DFT results

[r²SCAN] lanthanum stannate pyrochlore: nearest neighbours (Sn–O) = 2.08 Å, nearest neighbours (La–O) = 2.32 Å